Calculated properties

formula & space group & theory & unit-cell edge length a [angstrom] & c [angstrom] \\
\hline
Cd$_{4}$Hg$_{2}$Se$_{5}$Te & P3m1 & DFT-r2SCAN & 4.399 & 21.57 \\